First-principles data

[r2SCAN] Au₂In₅La₄ (space group P2/m): number of 5s electrons per indium atom in filled states = 1.2, occupied In 5s band centre relative to EF = -5.29 eV, number of 5p electrons per indium atom in filled states = 2.0, occupied In 5p band centre relative to EF = -1.98 eV
[r2SCAN] EuFrO₂ (space group P6₃/mmc): number of 5d electrons per europium atom in filled states = 1.2, occupied Eu 5d band center relative to the valence band maximum = -2.52 eV, number of 4f electrons per europium atom in filled states = 6.3, occupied Eu 4f band center relative to the valence band maximum = -1.14 eV, number of 2p electrons per oxygen atom in filled states = 5.0, occupied O 2p band center relative to the valence band maximum = -2.06 eV